Calculated properties

Calculations on Ra₂Mg₄Se₃S₃ in C2 with HSE06 yield a volume per atom of 25.4 Å³/atom.
With optB86b-vdW, we obtain for Cu₂Ag₂Zn in I4/mmm a calculated band-gap energy of 0.00 eV.